Crystal; Case; Functional; Minimum Sb–O_phosphoryl distance [Å]; d_max(Sb–O_phosphoryl) [Å]; Sb–O(hydroxide) bond distance [Å]; r(Sb–O_water) [Å]
[Sb(H₂PO₄)₂(OH)(H₂O)] in aqueous solution; "seesaw, singlet, ligand bound by 2 phosphoryl O, protonated at phosphoryl O ×4; ligand, in any protonation state: phosphate"; B3LYP-D4/C-PCM with no outer waters; 2.067; 2.101; 2.022; 2.502